DFT results

Q: What does Boltzmann equation in PET-MAD, on a structure that the potential relaxed and DFT didn't give for MgSiN2 (No. 33) (temperature: 300)?
A: The MLIP-BTE fraction of phonon thermal conductivity arising from intermode tunneling at 300 K is 0.69 %, the four-phonon scattering fraction for heat-carrying phonons at 300 K (BTE, MLIP) is 2.0 %, the Λ at κ_cum/κ_L = 0.5 (MLP-based phonon BTE, 300 K) is 181.0 nm, the a-axis lattice thermal conductivity at 300 K (BTE, machine-learned potential) is 46.32 W/m·K, the MLIP-based phonon thermal conductivity in the b direction at 300 K from Boltzmann transport theory is 49.89 W/m·K and the κ_L along c at 300 K (MLIP-BTE) is 49.50 W/m·K.